Computed values

Calculations on Sc on Mg's site in MgO [Fm-3m] (charge +1) with DFT-r2SCAN (remark: such values missed their lab check, which had only other elements; the frozen core may make Mg's shifts 10 to 20% too large) yield an initial-state Mg 2p binding-energy shift from the perfect crystal (mean over 10 atoms 3.0 Å from the defect's centre) of 0.47 eV.